First-principles data

r2SCAN + spin-orbit coupling predicts that p-type transport in SrCd$_2$P$_2$ in #164 has a Seebeck coefficient (1e+18 cm⁻³ doping, 900 K) of 652 μV K⁻¹, a Seebeck coefficient (1e+19 cm⁻³ doping, 900 K) of 457 μV K⁻¹, a Seebeck coefficient (1e+20 cm⁻³ doping, 900 K) of 266 μV K⁻¹ and a Seebeck coefficient (1e+21 cm⁻³ doping, 900 K) of 105 μV K⁻¹. r2SCAN + spin-orbit coupling gives electron carriers in BST 50/50 in #107 a Seebeck coefficient (1e+18 cm⁻³ doping, 900 K) of -684 μV K⁻¹, a Seebeck coefficient (1e+19 cm⁻³ doping, 900 K) of -486 μV K⁻¹, a Seebeck coefficient (1e+20 cm⁻³ doping, 900 K) of -293 μV K⁻¹ and a Seebeck coefficient (1e+21 cm⁻³ doping, 900 K) of -135 μV K⁻¹. r2SCAN + spin-orbit coupling predicts that holes in RbLi2(BH4)3 in P6222 has a Seebeck coefficient (1e+18 cm⁻³ doping, 900 K) of 787 μV K⁻¹, a Seebeck coefficient (1e+19 cm⁻³ doping, 900 K) of 589 μV K⁻¹, a Seebeck coefficient (1e+20 cm⁻³ doping, 900 K) of 392 μV K⁻¹ and a Seebeck coefficient (1e+21 cm⁻³ doping, 900 K) of 210 μV K⁻¹. HSE06 + spin-orbit coupling predicts that p-type transport in SrBiF$_5$ in #15 has a Seebeck coefficient (1e+18 cm⁻³ doping, 900 K) of 722 μV K⁻¹, a Seebeck coefficient (1e+19 cm⁻³ doping, 900 K) of 524 μV K⁻¹, a Seebeck coefficient (1e+20 cm⁻³ doping, 900 K) of 325 μV K⁻¹ and a Seebeck coefficient (1e+21 cm⁻³ doping, 900 K) of 131 μV K⁻¹. HSE06 + spin-orbit coupling predicts that electrons in CuTaO3 in R-3 has a Seebeck coefficient (1e+18 cm⁻³ doping, 900 K) of -839 μV K⁻¹, a Seebeck coefficient (1e+19 cm⁻³ doping, 900 K) of -640 μV K⁻¹, a Seebeck coefficient (1e+20 cm⁻³ doping, 900 K) of -442 μV K⁻¹ and a Seebeck coefficient (1e+21 cm⁻³ doping, 900 K) of -243 μV K⁻¹. r2SCAN+U + spin-orbit coupling gives electron carriers in Ni$_2$Sc$_2$O$_7$ in #227 (remark: The undoped crystal's own electrons and holes change the coefficient by 10 μV/K or more up to 10¹⁹ per cm³ at 900 K, and the second set's often at heavier doping and lower temperature too. Those values hang on the gap, and on giving electrons and holes the same relaxation time. HSE06 gives these bands a gap of 1.99 eV) a Seebeck coefficient (1e+18 cm⁻³ doping, 900 K) of -402 μV K⁻¹, a Seebeck coefficient (1e+19 cm⁻³ doping, 900 K) of -493 μV K⁻¹, a Seebeck coefficient (1e+20 cm⁻³ doping, 900 K) of -308 μV K⁻¹ and a Seebeck coefficient (1e+21 cm⁻³ doping, 900 K) of -135 μV K⁻¹. r2SCAN + spin-orbit coupling predicts that electron carriers in FeSbS in #14 (remark: The undoped crystal's own electrons and holes change the coefficient by 10 μV/K or more up to 10¹⁸ per cm³ at 600 K and up to 10²⁰ at 900 K, and the second set's often at heavier doping and lower temperature too. Those values hang on the gap, and on giving electrons and holes the same relaxation time. r2SCAN usually makes a gap too narrow) has a Seebeck coefficient (1e+18 cm⁻³ doping, 900 K) of -151 μV K⁻¹, a Seebeck coefficient (1e+19 cm⁻³ doping, 900 K) of -312 μV K⁻¹, a Seebeck coefficient (1e+20 cm⁻³ doping, 900 K) of -460 μV K⁻¹ and a Seebeck coefficient (1e+21 cm⁻³ doping, 900 K) of -276 μV K⁻¹. HSE06 + spin-orbit coupling gives electrons in CuHg2AlS4 in I-4 a Seebeck coefficient (1e+18 cm⁻³ doping, 900 K) of -413 μV K⁻¹, a Seebeck coefficient (1e+19 cm⁻³ doping, 900 K) of -224 μV K⁻¹ and a Seebeck coefficient (1e+20 cm⁻³ doping, 900 K) of -83 μV K⁻¹. HSE06 + spin-orbit coupling gives electron carriers in bismuth sesquioxide in #14 a Seebeck coefficient (1e+18 cm⁻³ doping, 900 K) of -735 μV K⁻¹, a Seebeck coefficient (1e+19 cm⁻³ doping, 900 K) of -536 μV K⁻¹, a Seebeck coefficient (1e+20 cm⁻³ doping, 900 K) of -338 μV K⁻¹ and a Seebeck coefficient (1e+21 cm⁻³ doping, 900 K) of -142 μV K⁻¹. HSE06 + spin-orbit coupling predicts that p-type transport in BaAg$_2$TiS$_4$ in #23 has a Seebeck coefficient (1e+18 cm⁻³ doping, 900 K) of 519 μV K⁻¹, a Seebeck coefficient (1e+19 cm⁻³ doping, 900 K) of 324 μV K⁻¹ and a Seebeck coefficient (1e+20 cm⁻³ doping, 900 K) of 147 μV K⁻¹. HSE06 + spin-orbit coupling gives electrons in MgAl2H8 in P-3m1 a Seebeck coefficient (1e+18 cm⁻³ doping, 900 K) of -673 μV K⁻¹, a Seebeck coefficient (1e+19 cm⁻³ doping, 900 K) of -474 μV K⁻¹, a Seebeck coefficient (1e+20 cm⁻³ doping, 900 K) of -279 μV K⁻¹ and a Seebeck coefficient (1e+21 cm⁻³ doping, 900 K) of -109 μV K⁻¹. HSE06 + spin-orbit coupling predicts that p-type transport in zirconium orthogermanate in #141 has a Seebeck coefficient (1e+18 cm⁻³ doping, 900 K) of 858 μV K⁻¹, a Seebeck coefficient (1e+19 cm⁻³ doping, 900 K) of 659 μV K⁻¹, a Seebeck coefficient (1e+20 cm⁻³ doping, 900 K) of 461 μV K⁻¹ and a Seebeck coefficient (1e+21 cm⁻³ doping, 900 K) of 265 μV K⁻¹. HSE06 + spin-orbit coupling predicts that electron carriers in CaPdBN in #129 has a Seebeck coefficient (1e+18 cm⁻³ doping, 900 K) of -22 μV K⁻¹, a Seebeck coefficient (1e+19 cm⁻³ doping, 900 K) of -28 μV K⁻¹, a Seebeck coefficient (1e+20 cm⁻³ doping, 900 K) of -74 μV K⁻¹ and a Seebeck coefficient (1e+21 cm⁻³ doping, 900 K) of -104 μV K⁻¹. HSE06 + spin-orbit coupling predicts that electrons in CaSnO3 in Pnma has a Seebeck coefficient (1e+18 cm⁻³ doping, 900 K) of -516 μV K⁻¹, a Seebeck coefficient (1e+19 cm⁻³ doping, 900 K) of -320 μV K⁻¹ and a Seebeck coefficient (1e+20 cm⁻³ doping, 900 K) of -141 μV K⁻¹. HSE06 + spin-orbit coupling gives p-type transport in SrAu$_2$SnS$_4$ in #23 a Seebeck coefficient (1e+18 cm⁻³ doping, 900 K) of 575 μV K⁻¹, a Seebeck coefficient (1e+19 cm⁻³ doping, 900 K) of 378 μV K⁻¹, a Seebeck coefficient (1e+20 cm⁻³ doping, 900 K) of 189 μV K⁻¹ and a Seebeck coefficient (1e+21 cm⁻³ doping, 900 K) of 51 μV K⁻¹. HSE06 + spin-orbit coupling gives holes in YSbF8 in P21/m (remark: The holes are so heavy that they may hop rather than move in bands, which the calculation assumes) a Seebeck coefficient (1e+18 cm⁻³ doping, 900 K) of 836 μV K⁻¹, a Seebeck coefficient (1e+19 cm⁻³ doping, 900 K) of 638 μV K⁻¹, a Seebeck coefficient (1e+20 cm⁻³ doping, 900 K) of 439 μV K⁻¹ and a Seebeck coefficient (1e+21 cm⁻³ doping, 900 K) of 237 μV K⁻¹. HSE06 + spin-orbit coupling predicts that p-type transport in LaYCu$_2$O$_2$Te$_2$ in #99 has a Seebeck coefficient (1e+18 cm⁻³ doping, 900 K) of 630 μV K⁻¹, a Seebeck coefficient (1e+19 cm⁻³ doping, 900 K) of 434 μV K⁻¹, a Seebeck coefficient (1e+20 cm⁻³ doping, 900 K) of 251 μV K⁻¹ and a Seebeck coefficient (1e+21 cm⁻³ doping, 900 K) of 112 μV K⁻¹. r2SCAN + spin-orbit coupling predicts that electron carriers in strontium zincate in #33 has a Seebeck coefficient (1e+18 cm⁻³ doping, 900 K) of -506 μV K⁻¹, a Seebeck coefficient (1e+19 cm⁻³ doping, 900 K) of -310 μV K⁻¹ and a Seebeck coefficient (1e+20 cm⁻³ doping, 900 K) of -134 μV K⁻¹. r2SCAN + spin-orbit coupling gives p-type transport in grumiplucite (Bi$_2$HgS$_4$) (remark: The undoped crystal's own electrons and holes change the coefficient by 10 μV/K or more up to 10¹⁸ per cm³ at 900 K, and the second set's often at heavier doping and lower temperature too. Those values hang on the gap, and on giving electrons and holes the same relaxation time. r2SCAN usually makes a gap too narrow. HSE06 gives these bands a gap of 1.35 eV) a Seebeck coefficient (1e+18 cm⁻³ doping, 900 K) of 582 μV K⁻¹, a Seebeck coefficient (1e+19 cm⁻³ doping, 900 K) of 537 μV K⁻¹, a Seebeck coefficient (1e+20 cm⁻³ doping, 900 K) of 347 μV K⁻¹ and a Seebeck coefficient (1e+21 cm⁻³ doping, 900 K) of 184 μV K⁻¹. r2SCAN + spin-orbit coupling predicts that p-type transport in cubic lanthanum aluminium oxide has a Seebeck coefficient (1e+18 cm⁻³ doping, 900 K) of 881 μV K⁻¹, a Seebeck coefficient (1e+19 cm⁻³ doping, 900 K) of 683 μV K⁻¹, a Seebeck coefficient (1e+20 cm⁻³ doping, 900 K) of 485 μV K⁻¹ and a Seebeck coefficient (1e+21 cm⁻³ doping, 900 K) of 290 μV K⁻¹. r2SCAN + spin-orbit coupling gives p-type transport in CaRh$_2$Ge$_2$ in #139 (remark: The undoped crystal's own electrons and holes change the coefficient by 10 μV/K or more up to 10²¹ per cm³ at 300 K, up to 10²¹ at 600 K and up to 10²¹ at 900 K, and the second set's often at heavier doping and lower temperature too. Those values hang on the overlap, and on giving electrons and holes the same relaxation time. HSE06 gives these bands no gap) a Seebeck coefficient (1e+18 cm⁻³ doping, 900 K) of 1 μV K⁻¹, a Seebeck coefficient (1e+19 cm⁻³ doping, 900 K) of 1 μV K⁻¹, a Seebeck coefficient (1e+20 cm⁻³ doping, 900 K) of 1 μV K⁻¹ and a Seebeck coefficient (1e+21 cm⁻³ doping, 900 K) of 1 μV K⁻¹. HSE06 + spin-orbit coupling gives p-type transport in α-zinc borate phosphate a Seebeck coefficient (1e+18 cm⁻³ doping, 900 K) of 788 μV K⁻¹, a Seebeck coefficient (1e+19 cm⁻³ doping, 900 K) of 589 μV K⁻¹, a Seebeck coefficient (1e+20 cm⁻³ doping, 900 K) of 391 μV K⁻¹ and a Seebeck coefficient (1e+21 cm⁻³ doping, 900 K) of 194 μV K⁻¹. r2SCAN + spin-orbit coupling predicts that electrons in Ag2ZnSnS4 in I-4 has a Seebeck coefficient (1e+18 cm⁻³ doping, 900 K) of -410 μV K⁻¹, a Seebeck coefficient (1e+19 cm⁻³ doping, 900 K) of -226 μV K⁻¹ and a Seebeck coefficient (1e+20 cm⁻³ doping, 900 K) of -87 μV K⁻¹. r2SCAN + spin-orbit coupling predicts that electron carriers in silicon(IV) oxide in #148 has a Seebeck coefficient (1e+18 cm⁻³ doping, 900 K) of -573 μV K⁻¹, a Seebeck coefficient (1e+19 cm⁻³ doping, 900 K) of -376 μV K⁻¹ and a Seebeck coefficient (1e+20 cm⁻³ doping, 900 K) of -187 μV K⁻¹. r2SCAN + spin-orbit coupling gives holes in CsSn2Br5 in I4/mcm a Seebeck coefficient (1e+18 cm⁻³ doping, 900 K) of 789 μV K⁻¹, a Seebeck coefficient (1e+19 cm⁻³ doping, 900 K) of 590 μV K⁻¹, a Seebeck coefficient (1e+20 cm⁻³ doping, 900 K) of 392 μV K⁻¹ and a Seebeck coefficient (1e+21 cm⁻³ doping, 900 K) of 189 μV K⁻¹. HSE06 + spin-orbit coupling gives p-type transport in Bi$_2$TiO$_5$ in #36 a Seebeck coefficient (1e+18 cm⁻³ doping, 900 K) of 808 μV K⁻¹, a Seebeck coefficient (1e+19 cm⁻³ doping, 900 K) of 609 μV K⁻¹, a Seebeck coefficient (1e+20 cm⁻³ doping, 900 K) of 412 μV K⁻¹ and a Seebeck coefficient (1e+21 cm⁻³ doping, 900 K) of 218 μV K⁻¹. r2SCAN + spin-orbit coupling predicts that p-type transport in BaSrCaSeO$_6$ in #216 has a Seebeck coefficient (1e+18 cm⁻³ doping, 900 K) of 856 μV K⁻¹, a Seebeck coefficient (1e+19 cm⁻³ doping, 900 K) of 658 μV K⁻¹, a Seebeck coefficient (1e+20 cm⁻³ doping, 900 K) of 460 μV K⁻¹ and a Seebeck coefficient (1e+21 cm⁻³ doping, 900 K) of 261 μV K⁻¹. r2SCAN + spin-orbit coupling predicts that electron carriers in bismuth indate in #62 has a Seebeck coefficient (1e+18 cm⁻³ doping, 900 K) of -722 μV K⁻¹, a Seebeck coefficient (1e+19 cm⁻³ doping, 900 K) of -524 μV K⁻¹, a Seebeck coefficient (1e+20 cm⁻³ doping, 900 K) of -328 μV K⁻¹ and a Seebeck coefficient (1e+21 cm⁻³ doping, 900 K) of -147 μV K⁻¹. HSE06 + spin-orbit coupling predicts that p-type transport in caesium dodecaborate in #202 (remark: The holes are so heavy that they may hop rather than move in bands, which the calculation assumes) has a Seebeck coefficient (1e+18 cm⁻³ doping, 900 K) of 996 μV K⁻¹, a Seebeck coefficient (1e+19 cm⁻³ doping, 900 K) of 797 μV K⁻¹, a Seebeck coefficient (1e+20 cm⁻³ doping, 900 K) of 599 μV K⁻¹ and a Seebeck coefficient (1e+21 cm⁻³ doping, 900 K) of 402 μV K⁻¹. r2SCAN + spin-orbit coupling gives holes in Ag2SiF6 in C2/m (remark: The holes are so heavy that they may hop rather than move in bands, which the calculation assumes) a Seebeck coefficient (1e+18 cm⁻³ doping, 900 K) of 948 μV K⁻¹, a Seebeck coefficient (1e+19 cm⁻³ doping, 900 K) of 750 μV K⁻¹, a Seebeck coefficient (1e+20 cm⁻³ doping, 900 K) of 552 μV K⁻¹ and a Seebeck coefficient (1e+21 cm⁻³ doping, 900 K) of 353 μV K⁻¹. HSE06 + spin-orbit coupling gives p-type transport in Ca$_3$Al$_2$N$_4$ in #15 a Seebeck coefficient (1e+18 cm⁻³ doping, 900 K) of 734 μV K⁻¹, a Seebeck coefficient (1e+19 cm⁻³ doping, 900 K) of 536 μV K⁻¹, a Seebeck coefficient (1e+20 cm⁻³ doping, 900 K) of 341 μV K⁻¹ and a Seebeck coefficient (1e+21 cm⁻³ doping, 900 K) of 164 μV K⁻¹. r2SCAN + spin-orbit coupling predicts that electrons in Hf3TiO8 in P-1 (remark: The electrons are so heavy that they may hop rather than move in bands, which the calculation assumes) has a Seebeck coefficient (1e+18 cm⁻³ doping, 900 K) of -843 μV K⁻¹, a Seebeck coefficient (1e+19 cm⁻³ doping, 900 K) of -644 μV K⁻¹, a Seebeck coefficient (1e+20 cm⁻³ doping, 900 K) of -446 μV K⁻¹ and a Seebeck coefficient (1e+21 cm⁻³ doping, 900 K) of -247 μV K⁻¹.